First-principles data

r2SCAN run on CrCo2Ge Heusler alloy finished: a-axis length = 5.688 Å
r2SCAN run on rock-salt MgSe in #225, Re_Mg, 1 in 16 finished: a-axis length = 5.442 Å, ⟨d⟩ from the doped site to its 6 NNs = 2.619 Å, ΔV_atom/V_atom = -1.177 %
r2SCAN run on PdIn2 in #12 finished: a-axis length = 6.311 Å, unit-cell edge length b = 12.80 Å, length of lattice vector c = 6.314 Å
r2SCAN run on PdSe in P42/m, Y substituting for Pd (site 1 of 3), 1 in 16 finished: a-axis length = 6.841 Å, length of lattice vector c = 6.998 Å, ⟨d⟩ from the doped site to its 4 NNs = 2.785 Å, ΔV_atom/V_atom = 2.083 %
r2SCAN run on Nb3Ru4Cu in #139 finished: a-axis length = 4.423 Å, length of lattice vector c = 12.29 Å, calculated density = 10.31 g/cm³, average nearest-neighbour interatomic distance = 2.638 Å, shortest interatomic distance d_min = 2.616 Å
r2SCAN run on K5CoSeO2 in #123 finished: a-axis length = 5.295 Å, length of lattice vector c = 8.729 Å
r2SCAN run on mcbirneyite (Cu3V2O8), Cr_Cu (4-fold site), 1 in 6 finished: a-axis length = 5.122 Å, unit-cell edge length b = 5.450 Å, length of lattice vector c = 6.485 Å, ⟨d⟩ from the doped site to its 4 NNs = 1.977 Å, ΔV_atom/V_atom = 0.998 %
r2SCAN run on MgPtIn in #216 finished: a-axis length = 6.318 Å, calculated density = 8.803 g/cm³, average nearest-neighbour interatomic distance = 2.736 Å, shortest interatomic distance d_min = 2.736 Å
r2SCAN run on CaRuGa2 in #166 finished: a-axis length = 4.197 Å, length of lattice vector c = 15.78 Å
r2SCAN run on Pd8InGa2 in #71 finished: a-axis length = 4.072 Å, unit-cell edge length b = 6.883 Å, length of lattice vector c = 12.19 Å, calculated density = 10.75 g/cm³, average nearest-neighbour interatomic distance = 2.618 Å, shortest interatomic distance d_min = 2.556 Å
r2SCAN+D3(BJ) run on AgCN4H4 in P-1, Cd substituting for Ag, 1 in 4 finished: a-axis length = 5.677 Å, unit-cell edge length b = 6.077 Å, length of lattice vector c = 6.293 Å, ⟨d⟩ from the doped site to its 2 NNs = 2.417 Å, ΔV_atom/V_atom = 2.881 %
r2SCAN run on Sr5InAl8 in #166, Ca_Sr (18-fold site), 1 in 20 finished: a-axis length = 5.876 Å, length of lattice vector c = 35.99 Å, ⟨d⟩ from the doped site to its 18 NNs = 3.811 Å, ΔV_atom/V_atom = -0.408 %